DFT results

CsNb3O8 in P-1 was studied in HSE06, where its ΔHf equals -2.71 eV/atom. Within r²SCAN, Ba2Ru2Cu4As3P2 in I4/mmm is found to have a ΔHf of -0.65 eV/atom. LiNi4Co4Ga3O16 in C2, #5 was studied in r²SCAN, where its ΔHf equals -1.54 eV/atom. Within r²SCAN, CuMg7Zn8Be15AlTe32 in P-42m, #111 is found to have a ΔHf of -0.58 eV/atom. Within r²SCAN, K3Pd8Hg in P6_3/mmc, #194 is found to have a ΔHf of -0.07 eV/atom. Within r²SCAN, Sb2O3 in P2_1/c, #14 is found to have a ΔHf of -1.39 eV/atom. Experimentally, Sb2O3 (cubic, Fd-3m) has a formation enthalpy of -716.1 kJ/mol, or -1.484 eV/atom (298 K). Within r²SCAN, CuMnSe2 in I-42d, #122 is found to have a ΔHf of -0.55 eV/atom. Within r²SCAN, K3PO4 in P2_13, #198 is found to have a ΔHf of -2.37 eV/atom. Measurements on K3PO4 (Pnma) find a formation enthalpy of -1950.2 kJ/mol (298.15 K). Cs36TlBr39 in Pmm2, #25 was studied in r2SCAN+rVV10, where its ΔHf equals -1.96 eV/atom. Within r²SCAN, Ta3Ru12Ga10Ge in Cmmm, #65 is found to have a ΔHf of -0.49 eV/atom. Within HSE06+D3, Pt2BP7F24 in R3m, #160 is found to have a ΔHf of -2.42 eV/atom. PbIn2O4 in Fd-3m, #227 was studied in r²SCAN, where its ΔHf equals -1.62 eV/atom.